First-principles data

| crystal | system | method | remark | result |
|---|---|---|---|---|
| amorphous HfO2 with 6.7 OH per nm² | reaction O-H* + Si2H6 → O-SiH2(SiH3)* + H2, 1.19 nm² cell | ωB97M-V//r2SCAN+rVV10 | r2SCAN+rVV10 missed its lab check on barriers; one patch of a glass that a learned potential made | activation barrier from the adsorbed state 1.05 eV; transition-state energy relative to the separated reactants 0.38 eV |
| clean TiN(100) surface | reaction Mo(CO)6 → Mo(CO)5* + CO* at a full inhibitor layer of 1-hexyne (bound by BuCCH → C6H9* + ½ H2; 5.6 per nm²), in-plane cell area 1.78 nm² | r2SCAN+rVV10 | not checked against measurements; from a constrained structure, not a true saddle; its electronic state is in doubt; the inhibitors move aside, over an unknown barrier | activation barrier from the adsorbed state 3.95 eV |
| H-covered Ru(0001) (1 ML, fcc sites) | reaction Hf(MeCp)2Me(OMe) → Hf(MeCp)2(OMe)* + Me* (Hf(MeCp)2Me(OMe) = methoxo(methyl)bis(methylcyclopentadienyl)hafnium), in-plane cell area 1.01 nm² | optB88-vdW//r2SCAN+rVV10 | r2SCAN+rVV10 missed its lab check on barriers; crowded by its periodic images; from a constrained structure, not a true saddle | activation barrier from the adsorbed state 0.91 eV |
| β-phase Si₃N₄ (0001) facet with areal densities [Cl] = 6.0 nm⁻² and [NH] = 6.0 nm⁻² | reaction Cl* + RuO4 → RuO4Cl* (bound by one of its O in the place of that Cl), in-plane cell area 1.50 nm² | r2SCAN+rVV10 | this method missed its lab check on barriers; a lower path may exist | activation barrier from the adsorbed state 1.77 eV; transition-state energy relative to the separated reactants 1.49 eV |
| Si0.5Ge0.5(100)-(2×1), with one H on each dimer atom | reaction Si-H* + Hf(NEtMe)4 → Si-NEtMe* + HfH(NEtMe)3 (Hf(NEtMe)4 = tetrakis(ethylmethylamido)hafnium), 1.22 nm² cell | r2SCAN+rVV10 | this method missed its lab check on barriers; a lower path may exist; crowded by its periodic images; one random arrangement of the alloy | activation barrier from the adsorbed state 0.89 eV; transition-state energy relative to the separated reactants 0.05 eV |
| amorphous SiO₂ film surface with an areal OH density of 4.1/nm² | reaction C4H7O2* + H2 → nPrCOOH + H* at a full inhibitor layer of butanoic acid (bound by nPrCOOH + OH* → C4H7O2* + H2O; 3.4 per nm²), in-plane cell area 1.45 nm² | HSE06-D3(BJ)//r2SCAN+rVV10 | r2SCAN+rVV10 missed its lab check on layers' densities and losses; a lower path may exist; one patch of a glass that a learned potential made; the saddle covers only part of the step; the slab has a lower form | activation barrier from the adsorbed state 1.51 eV; transition-state energy relative to the separated reactants 1.39 eV |
| O-MoOF₃* product of O-H* + MoOF₄ → O-MoOF₃* + HF on hydroxylated monoclinic ZrO₂(-111) with 4.5 bridging OH/nm² | reaction MoOF3* + H2 → MoHOF2* + HF, in-plane cell area 1.33 nm² | r2SCAN+rVV10 | not checked against measurements; includes a rearrangement of the surface; the saddle may be that of another motion | activation barrier from the adsorbed state 1.35 eV |
| bare WC(0001), ending in W | reaction Hf(NMe2)4 → C8H23HfN4* + H* (by C-H scission; Hf(NMe2)4 = tetrakis(dimethylamido)hafnium) at a full inhibitor layer of aniline (bound by aniline → C6H6N* + ½ H2; 3.4 per nm²), less one molecule per cell,, 0.88 nm² cell | r2SCAN+rVV10 | not checked against measurements; crowded by its periodic images; the layer has a lower form | activation barrier from the adsorbed state 0.48 eV |